Computed values

| Crystal | Symmetry | Theory | E<sub>f</sub> [eV atom⁻¹] |
|---|---|---|---|
| Ag3Si | Pmm2 | PET-MAD-S 1.6 (machine-learned potential) | 0.21 |
| La2PdIrAl4 | Amm2 | DFT (r2SCAN) | -0.83 |
| GaCuSeTe | I2<sub>1</sub>2<sub>1</sub>2<sub>1</sub>, orthorhombic | hybrid DFT (HSE06) | -0.51 |
| Mg<sub>6</sub>SeS<sub>5</sub> | P-62m, hexagonal | PET-OMat-S+D3(BJ) (machine-learned potential) | -1.52 |